HSE predicts that the Ca2GeS4 (001) surface [No. 70] (3.8 Å film) has a calculated E_g (direct) of 3.506 eV.